Calculated properties

Crystal, Symmetry, Functional, Result
tetragonal LaSc4, I4/m, DFT (LDA), density of electronic states g(E) within roughly 0.2 eV on either side of the Fermi level 1.719 states/eV per atom
tetragonal Ru2VZr, P4/mmm, HSE12s, density of electronic states g(E) within roughly 0.2 eV on either side of the Fermi level 0.422 states/eV per atom; spin polarisation near the Fermi level 61.15 %; maximum local spin moment 2.033 μB